Calculated properties

According to optB88-vdW, Ga substituting for Cu in SrCu3O4 (No. 223) (1/12 substitution) has a density of states within about 0.4 eV of the Fermi level of 0.390 states/eV per atom.

At the HSEsol level, Pt2S2SeTe (No. 8) shows a density of states within about 0.4 eV of the Fermi level of 0.104 states/eV per atom.